Calculated properties

monoclinic Sb3Te2Se2 (C2/m, No. 12) / PBEsol / average volume per atom 29.9 Å³ per atom
trigonal Sr3ZrAl2O9 (P-3m1, No. 164), neutral O vacancy (next to 1 Al and 1 Zr), 45-atom cell, from the pure elements / r²SCAN+rVV10 / E_form 0.16 eV
orthorhombic Sr2In3 (Fdd2, No. 43) / HSE06 / DOS within ~0.4 eV of E_F 0.432 states/eV per atom
Ruddlesden-Popper Sr3Mn2O7, neutral Mn vacancy, 48-atom cell / r2SCAN (remark: not the ground state) / net μ_spin per cell 17.09 μB / maximum site-projected spin moment 2.551 μB
tetragonal Hf3Te2 (I4/mmm, No. 139), Mo incorporated on the Hf sublattice (13-fold site), 1 in 15 / r²SCAN+rVV10 / substitutional energy 1.45 eV
BaMgS2, (001) film, about 9 Å thick (on the ordered crystal's own axes) / PBEsol / cell parameter a 4.173 Å / b lattice parameter 5.016 Å / nearest-neighbor distance averaged over all atoms 2.654 Å / thickness between the outermost atoms 6.632 Å
Rh2Pt7 (P-31m), Ni substituting for Pt (next to 6 Pt and 6 Rh), 1 in 21 / PBEsol (remark: doubtful: the cells may be in different spin or electronic states, so their differences needn't come from the stated change) / substitutional energy 0.06 eV
UPd2Ge2 (I4/mmm) / HSE06 (remark: not the ground state) / magnetic moment 0.57 μB/atom
monoclinic AgBS2 (001) (C2/c, No. 15), 11.6 Å film / LAK / IP 6.22 eV
rhombohedral Ta3Mo4 (R-3m, No. 166) / HSE06 / DOS within ~0.2 eV of E_F 0.408 states/eV per atom
tetragonal BeGeAs2 (110) (I-42d, No. 122), 15.3 Å film / LDA / electron affinity (EA) 4.94 eV
hexagonal GeO2 / r2SCAN / E_f -1.78 eV atom⁻¹; vs observed: formation enthalpy -551 kJ/mol (hexagonal, 298 K)
trigonal In5GaP3Sb3 (P3m1, No. 156), Sn incorporated on the Sb sublattice (site 1 of 3), 1 in 9 / PBEsol / substitutional energy 0.59 eV
tetragonal PaCl4 (110) (I41/amd, No. 141), 11.7 Å film / PBEsol / maximum site-projected spin moment 1.049 μB
CaLaPTe (R3m), (11-20) surface, 6.5 Å film / HSE06 / theoretical E_g^dir 1.188 eV
MgGa3 (Pm-3m) / BEEF-vdW (remark: doubtful: it includes the strain energy of another functional's geometry) / E_f -0.06 eV atom⁻¹